Task: estimate the r2SCAN+rVV10 result for Ba2Au2Bi3 (C2/m).
Answer: spectral reflectance R(λ) at 450 nm 50 %, spectral reflectance R(λ) at 550 nm 54 %, spectral reflectance R(λ) at 633 nm 55 % and spectral reflectance R(λ) at 650 nm 55 %